Simulation summary

Crystal	Space group	System	Functional	Result
FeCoB2	P21/m	under biaxial strain of +1.6% in the (001) plane, other dimensions fixed	GGA-PBE	total magnetic moment per atom 0.26 μB/atom
4H-GeC	-	under biaxial strain of -2% in the (0001) plane	LDA	lowest optical phonon frequency at Γ (imaginary shown as negative) 124.7 1/cm
Pt4GeSi	P-6m2	at 6 GPa	PBEsol+SOC	density of states within about 0.2 eV of the Fermi energy 0.491 states/eV per atom
ordered Mg0.5Zn0.5Se	R-3m	-	HSE06@PBE	calculated band gap 1.11 eV
Cd6SeSTe4	P3	uniaxial strain ∥ [1-100]: +2.4%	LDA	energy relative to the unstrained structure 2.171 meV per atom; applied uniaxial stress (σ > 0 for tension) 0.998 GPa
Y6NiI10	P-1	uniaxial strain ∥ [001]: +1.5%	LDA	calculated direct gap E_g,dir 0.441 eV
ordered Al1.5Ga0.5S3	R3	uniaxial strain ∥ [0001]: +2.25%	GGA-PBE	cell volume per atom 18.1 Å3/atom
Sr2CrCoO6	P4/mmm	-	GGA-PBE	total magnetic moment per atom 0.37 μB/atom